First-principles data

| Compound | Case | Functional | Remark | Longest Si–H bond in the adsorbed species [Å] | Si–Si bond length in the adsorbate [Å] |
|---|---|---|---|---|---|
| adsorbed Si₃H₈ on Si-terminated NbSi₂(101̄2) carrying 6.5 pre-adsorbed Br per nm² | slab area 1.53 × 10⁻¹⁴ cm² per cell | rev-vdW-DF2 | the surface itself rearranges; an adsorbed state may be short-lived | 1.50 | 2.35 |